amorphous InGaZnO4 quenched at 3 K/ps, In atom (bonded to 5 O and 1 H; to 6 O without the defect; 2.02 Å from the defect) at an O vacancy holding one H (charge +1; as H on metal; the missing O was bonded to 2 In and 1 Ga; nearest metals Ga at 1.9 Å, In at 2.0 Å, In at 2.4 Å, Ga at 3.3 Å and Zn at 3.4 Å) by HSE06 on r2SCAN geometries (remark: such values missed their lab check, which had only other elements; a learned potential made the glass) => ¹¹⁵In quadrupolar coupling constant C_Q -165 MHz